{"compound": "Pb4C3Ge", "space_group": "Amm2", "method": "WC", "remark": "doubtful: it includes the strain energy of another functional's geometry", "enthalpy of formation [eV atom⁻¹]": 1.29}
{"compound": "B2 HfRu", "space_group": "Pm-3m", "system": "-2% biaxial strain in the (110) plane", "method": "MACE-MPA-0 (machine-learned potential)", "lowest ω_opt(Γ) (< 0 if imaginary) [1/cm]": 143.3}
{"compound": "Tm2Fe3Al9", "space_group": "Cmcm", "method": "GGA-PBE", "lattice parameter along the a axis [angstrom]": 12.67, "b [angstrom]": 7.494, "cell length c [angstrom]": 9.349}
{"compound": "Sr2HfTiO6", "space_group": "Pmm2", "method": "GGA-PBEsol", "remark": "doubtful", "effective mass of electrons [mₑ]": 0.89}
{"compound": "TaSn2S4Se2", "space_group": "P3m1", "method": "GGA-PBEsol", "remark": "doubtful: it includes the strain energy of another functional's geometry", "enthalpy of formation [eV atom⁻¹]": -0.53}
{"compound": "In2GeSiO7", "space_group": "Cm", "system": "-2% biaxial strain in the (001) plane", "method": "HSE06@PBE", "calculated band gap [eV]": 4.33}
{"compound": "LaRe3Si2", "space_group": "P6/mmm", "system": "biaxially strained by +3% in the (0001) plane", "method": "GGA-PBEsol", "remark": "doubtful: the k-mesh, or the interpolation on it, may be too coarse", "density of states N(E) averaged over approximately EF ± 0.2 eV [states/eV per atom]": 0.907}
{"compound": "MoSeTe", "space_group": "P-6m2", "system": "-1.2% biaxial strain in the (0001) plane", "method": "rev-vdW-DF2", "volume per atom [Å3/atom]": 22.4}
{"compound": "YAu2Cd", "space_group": "Fm-3m", "method": "r²SCAN", "lowest ω_opt(Γ) (< 0 if imaginary) [1/cm]": 64.19}
{"compound": "ScZrRu3Ni3", "space_group": "P-4m2", "system": "+1.6% uniaxial strain along [110]", "method": "vdW-DF-cx", "density of states N(E) averaged over approximately EF ± 0.2 eV [states/eV per atom]": 0.987}
{"compound": "Al2SeS", "system": "ultrathin sheet", "method": "PW91", "remark": "doubtful", "ionization potential [eV]": 6.08}
{"compound": "HgCd", "space_group": "R-3m", "method": "GGA-PBE", "volume per atom [Å3/atom]": 24.7}
{"compound": "NbW", "space_group": "R-3m", "method": "GGA-PBE", "volume per atom [Å3/atom]": 17.5}
{"compound": "Li2GaAlO4", "space_group": "C2/m", "system": "biaxially strained by -3% in the (010) plane", "method": "PET-OMAD-S+D3(BJ) (machine-learned potential)", "strain-induced change in total energy [meV/atom]": 15.96, "⟨σ∥⟩ (tension positive) [GPa]": -11.00}
{"compound": "MoGeSi", "space_group": "I4mm", "system": "biaxially strained by +0.8% in the (001) plane", "method": "SCAN", "remark": "doubtful", "density of states N(E) averaged over approximately EF ± 0.2 eV [states/eV per atom]": 0.071}
{"compound": "defect chalcopyrite HgGa2Se4", "space_group": "I-4", "system": "-2% biaxial strain in the (110) plane", "method": "GGA-PBEsol", "calculated smallest direct gap [eV]": 0.862, "experimental value": "unstrained HgGa2Se4 (thiogallate, I-4): smallest direct gap 1.95 eV (300 K, optical)"}